Within r2SCAN+rVV10, Se$_{59}$Ge$_{23}$Sb$_{18}$ glass (remark: a learned potential made the glass) is found to have a mean Born charge (Ge) of 2.39 e, a mean Born charge (Sb) of 2.64 e and a mean Born charge (Se) of -1.75 e.
Al$_2$O$_3$-SiO$_2$-ZrO$_2$ glass (molar ratio 61.3:19.4:19.4) was studied in r2SCAN+rVV10 (remark: a learned potential made the glass), where its mean Born charge (Al) equals 2.83 e, its mean Born charge (O) equals -1.91 e, its mean Born charge (Si) equals 3.26 e and its mean Born charge (Zr) equals 4.58 e.